At the DFT-r2SCAN level, a PdFeP(100) slab in P4/nmm (10.8-Å-thick slab) shows a mean distance to the closest neighbouring atom of 2.266 Å, a slab thickness d between the centres of the outermost atoms of 9.897 Å and a min. internuclear distance of 2.228 Å. At the DFT-PBEsol level, a W2Ta2C3Si(010) slab in C2/m (7.7-Å-thick slab) shows a mean distance to the closest neighbouring atom of 2.090 Å, a slab thickness d between the centres of the outermost atoms of 7.760 Å and a min. internuclear distance of 1.951 Å. At the HSE06+D3 level, a nanosheet of ScSbSe2Te in Cm (2-layer) shows a mean distance to the closest neighbouring atom of 2.736 Å, a thickness d from the bottommost to the topmost atom of 16.86 Å and an avg. interlayer spacing of 9.955 Å. According to DFT-r2SCAN, a NiRhMo2(100) slab in I4/mmm (3.7-Å-thick slab) has a mean distance to the closest neighbouring atom of 2.475 Å, a slab thickness d between the centres of the outermost atoms of 1.928 Å and a min. internuclear distance of 2.469 Å. At the DFT-r2SCAN level, an Ag4Mg2Sr(100) slab in I4/mmm (14.3-Å-thick slab) shows a mean distance to the closest neighbouring atom of 2.835 Å, a slab thickness d between the centres of the outermost atoms of 13.37 Å and a min. internuclear distance of 2.736 Å. At the DFT-r2SCAN level, a Ti6NO2(11-20) slab in P-31m (5.1-Å-thick slab) shows a mean distance to the closest neighbouring atom of 2.002 Å, a slab thickness d between the centres of the outermost atoms of 3.816 Å and a min. internuclear distance of 1.955 Å. At the DFT-r2SCAN level, the (100) surface of Sc2SbSe in Pnma (6.8 Å film) shows a mean distance to the closest neighbouring atom of 2.661 Å, a slab thickness d between the centres of the outermost atoms of 5.811 Å and a min. internuclear distance of 2.498 Å. At the DFT-PBEsol level, a Rh3Mn2Sb(10-10) slab in P-3m1 (7.5-Å-thick slab) shows a mean distance to the closest neighbouring atom of 2.495 Å, a slab thickness d between the centres of the outermost atoms of 6.046 Å and a min. internuclear distance of 2.387 Å. At the DFT-r2SCAN level, the (110) surface of Mg3La4Y in P4/mmm (10.9 Å film) shows a mean distance to the closest neighbouring atom of 3.384 Å, a slab thickness d between the centres of the outermost atoms of 8.507 Å and a min. internuclear distance of 3.329 Å. At the DFT-r2SCAN level, an Al3Nb2(001) slab in C2/m (14.3-Å-thick slab) shows a mean distance to the closest neighbouring atom of 2.691 Å, a slab thickness d between the centres of the outermost atoms of 12.85 Å and a min. internuclear distance of 2.590 Å. At the DFT-r2SCAN level, a NiIrScY(110) slab in F-43m (11.6-Å-thick slab) shows a mean distance to the closest neighbouring atom of 2.740 Å, a slab thickness d between the centres of the outermost atoms of 9.734 Å and a min. internuclear distance of 2.636 Å. At the DFT-r2SCAN level, the (100) surface of Mg6CuZn in I4/mmm (8.8 Å film) shows a mean distance to the closest neighbouring atom of 2.816 Å, a slab thickness d between the centres of the outermost atoms of 6.942 Å and a min. internuclear distance of 2.606 Å. At the DFT-r2SCAN level, an AuY5Se4(100) slab in I4/m (4.5-Å-thick slab) shows a mean distance to the closest neighbouring atom of 2.801 Å, a slab thickness d between the centres of the outermost atoms of 4.097 Å and a min. internuclear distance of 2.739 Å. According to DFT-HSE06, the (010) surface of LiFeAl2O6 in C2/m (4.2 Å film) (remark: not the ground state) has a mean distance to the closest neighbouring atom of 1.817 Å, a slab thickness d between the centres of the outermost atoms of 2.697 Å and a min. internuclear distance of 1.750 Å. At the DFT-r2SCAN level, a Nb2BAs(11-20) slab in P63/mmc (5.0-Å-thick slab) shows a mean distance to the closest neighbouring atom of 2.301 Å, a slab thickness d between the centres of the outermost atoms of 3.796 Å and a min. internuclear distance of 2.162 Å. According to DFT-r2SCAN, a NiZrSi2(001) slab in Cmcm (3.8-Å-thick slab) has a mean distance to the closest neighbouring atom of 2.429 Å, a slab thickness d between the centres of the outermost atoms of 2.247 Å and a min. internuclear distance of 2.291 Å.